Simulation summary

We ran DD-RSH-CAM on copper at an interstitial site (Cu_i) in 2H-MoSe2 [P63/mmc, hexagonal] (remark: a lower state may be missing; a less sure level; may be too deep; less sure for a partly filled d or f shell; this method missed its lab check) and found that its ε(+1/0) − E_v is 1.12 eV and its E_c − ε(+1/0) is 0.26 eV. We ran hybrid DFT (HSE06) on O-site N in amorphous In-Ga mixed oxide ([In]:[Ga] = 1:2) (O site, original bond lengths 1.83 Å (Ga), 2.06 Å (In), 2.15 Å (In)) (remark: a learned potential made the glass; not checked against measurements, and a related check on crystals missed; one site in one model) and found that its ε(+1/-1) − E_v is 1.95 eV.